K2Ir5In2Sn8 (#164) by r2SCAN+rVV10 -> density 8.32 g/cm³, energy above competing phases 77 meV/atom, cohesive energy 4.55 eV/atom, states at Fermi level 0.53 per eV per atom
CsIr2Si2 (I4/mmm) by r2SCAN+rVV10 -> density 8.05 g/cm³, energy above competing phases 107 meV/atom, cohesive energy 5.59 eV/atom, states at Fermi level 0.49 per eV per atom